Calculated properties

## lithium scandium fluoride (LiScF4) (R-3m), pressurized to 3 GPa
DFT (LDA) results
calculated smallest direct gap: 5.945 eV

## Cs2NaLaCl6 (P4/mmm)
MACE-MPA-0 (machine-learned potential) results
C44: 6.63 GPa
Hill-averaged Poisson ratio: 0.272
longitudinal acoustic velocity (polycrystalline average): 3.050 km/s
transverse sound velocity v_t of the polycrystalline aggregate: 1.706 km/s
Debye temperature from elastic wave velocities: 172.4 K

## W2ReS6O3 (Cmmm)
DFT-PBEsol results
electronic density of states near the Fermi level (within about 0.4 eV): 0.369 states/eV per atom

## lanthanum yttrium scandium oxide (LaYSc2O6) (P-3m1)
DFT-PBE results
harmonic average of the effective mass of holes over crystal directions: 1.642 m_0